crystal, symmetry, experiment, functional, remark, magnetic moment [μB/atom]
YB, R-3m, -, r2SCAN+D4, -, 0.0
Sc₂NiSi₃, Fmmm, -, DFT-r2SCAN, -, 0.0
CuCdF4, I4/mcm, -, DFT-r2SCAN, -, 0.0
Ga4AlN5, I-4m2, -, DFT-r2SCAN, -, 0.0
Ca4Hf4O11, Pm, -, DFT-r2SCAN, -, 0.0
K₂Se₂ (dipotassium diselenide), P-62m, -, r2SCAN+rVV10, -, 0.0
ordered ScTe₀.₅Se₀.₅, R3m, -, DFT-r2SCAN, -, 0.0
Ti₆CO₂, P-31m, -, DFT-r2SCAN, -, 0.0
FeIrBr6, P-31c, -, r2SCAN+rVV10, -, 0.0
perovskite DyVO₃, -, -, DFT-r2SCAN, 4f moments left out; the magnetic order is undecided, 0.4
SrAu₂Sn₂, P4/nmm, -, DFT-r2SCAN, -, 0.0
Sn5S6, C2/m, -, r2SCAN+rVV10, -, 0.0
Y₁₂Bi₃PO₂₈, C2/m, -, r2SCANh, -, 0.0
Ho2Ni3Ir, R-3m, -, DFT-r2SCAN, 4f moments left out, 0.0
TiNb₂Mo, Immm, -, DFT-r2SCAN, -, 0.0
GdCdPb₂, P4/mmm, -, DFT-r2SCAN, -, 0.0
Fe₁₃Zn₃, Amm2, -, DFT-r2SCAN, -, 2.1
In3AsSe6, Pm, -, DFT-r2SCAN, -, 0.0
Bi₁₄Te₁₃Se₈, R-3, -, r2SCAN+rVV10, -, 0.0
Hf₃SnO₈, P2, -, DFT-HSE06, -, 0.0
Cu2GeSe2S, Cc, -, DFT-r2SCAN, -, 0.0
MoTe, P6₃/m, -, r2SCAN+rVV10, -, 0.0
Sr₇Bi₃O₂, I4/mmm, -, r2SCAN+rVV10, -, 0.0
Fe₂Ni₃, C2/m, "Fe0.4Ni0.6 (alloy, Fm-3m): saturation moment per atom 1.45 μB", r2SCAN+rVV10, -, 1.6